Simulation summary

According to r²SCAN+rVV10, the reaction RuCp2 → Ru(C5H5)* + C5H5* (dissociative adsorption) on bare Cu(111) (0.88 nm² cell) (remark: not checked against measurements) has an adsorption energy before reaction (negative if bound) of -0.81 eV, a reaction energy (from the separated reactants to the product) of -0.06 eV and a reaction energy (from the separated reactants to the product, at the best site found) of -0.65 eV.

According to a collision-limit estimate on ωB97M-V//PBE0-D3(BJ) with Lindemann falloff, the gas-phase reaction BH2Br → BH2 + Br (remark: not checked against measurements) has a log10 of an upper bound on the rate constant in s⁻¹ (300 °C, in 100 Pa of N2) of -28.3.

According to r2SCAN, Ti on the Al site at the (112)[1-10] symmetric tilt grain boundary in θ-CuAl2 (on an Al site at a distance of 1.1 Å from the grain boundary plane, 1 solute atom per 0.83 nm² of boundary) (remark: not checked against measurements) has a segregation energy from a substitutional site in bulk CuAl2 (negative if bound) of -0.32 eV.

At the ωB97X-D3(BJ) level, gaseous BN (name: boron mononitride) shows a Hirshfeld charge on the B atom of 0.26 e, a Hirshfeld charge on the N atom of -0.26 e, a Hirshfeld spin population on the B atom of 1.16 and a Hirshfeld spin population on the N atom of 0.84.

At the r²SCAN+rVV10 level, the etch step (*O)2(*SiH)SiH + HCl(g) → (*O)2SiHCl + *SiH2 (HCl breaking the Si-Si dimer bond; O inserted in two of its back bonds) on Si(100)-(2×1), with one H on each dimer atom (1.18 nm² cell) shows a Si-Cl distance at the transition state (a bond that the reaction forms) of 2.76 Å, a Si-H distance at the transition state (a bond that the reaction forms) of 1.76 Å, a Cl-H distance at the transition state (a bond that the reaction breaks) of 1.74 Å, a Si-Si distance at the transition state (a bond that the reaction breaks) of 2.81 Å and a lower bound on the transition state's imaginary frequency of 690 cm-1.

According to ωB97M-V//ωB97X-D3(BJ), ion-pair dissociation of gaseous PO into P⁺ and O⁻ by electron impact (remark: not checked against measurements) has a thermochemical threshold energy at 0 K of 15.01 eV.

At the a mean-field microkinetic model on rev-vdW-DF2 (worse than guessing on published processes) level, thermal ALD, film: Al3Sc, starting surface: Al3Sc(111), mixed Al/Sc termination, pulse sequence: ScI3, AlCl3, H2 (doses: 10 Pa for 2 s then 100 Pa for 10 s then 100 Pa for 10 s, with 5 s purges) (remark: this model missed its lab check; saturation is unsure, as dense layers rebuild the surface; no growth of Al3Sc, with solid ScCl3 favoured; that may be false, as this functional puts deposition too far uphill; growth may be false, as a reactant would probably just condense) shows a net Al growth per cycle (100 °C) of 0.00 atoms/nm² and a net Sc growth per cycle (100 °C) of 0.00 atoms/nm².

At the HSE06 ΔSCF level, an O atom (bonded to 3 Al at 1.80 to 1.89 Å; 4.8 Å into the amorphous Al2O3 from the interface) in a stack of amorphous Al2O3 on amorphous InGa3Zn2O8 (remark: atoms' shifts narrowly missed their lab check; one small model of the interface; includes this model's interface dipole) shows a core-level O 1s binding-energy shift (relative to the mean line inside the amorphous InGa3Zn2O8) of -0.44 eV.